Calculated properties

DFT-r2SCAN run on SiC (P63mc), interstitial C at the Si core of the basal 90° Shockley partial, 4H polytype, Burgers vector 1/3⟨1-100⟩, line along ⟨11-20⟩, glide plane (0001), core structure: glide set, with the double-period reconstruction, one defect per 12.3 Å of line (remark: not checked against measurements) finished: (-1/-2) transition level above the bulk valence band maximum for the defect in bulk material = 2.32 eV
DFT-r2SCAN run on cubic Si (Fd-3m, cubic), B on an interstitial site at the Shockley partial with a 90° angle between Burgers vector and dislocation line, Burgers vector 1/6⟨112⟩, line along ⟨110⟩, glide plane (111), core structure: glide set, with the single-period reconstruction, one defect per 15.4 Å of line (remark: not checked against measurements) finished: core-site defect level (0/-1) above bulk E_v = 0.41 eV, (+1/-1) transition level above the bulk valence band maximum for the defect in bulk material = 0.64 eV
DFT-r2SCAN run on cubic GaAs (F-43m, cubic), C_As substitutional defect at a 90° Shockley partial with Ga core, Burgers vector 1/6⟨112⟩, line along ⟨110⟩, glide plane (111), core structure: glide set, with the double-period reconstruction, one defect per 16.0 Å of line (remark: not checked against measurements; includes the potential of a charged line, which depends on the cell) finished: core-site defect level (+1/-1) above bulk E_v = 0.63 eV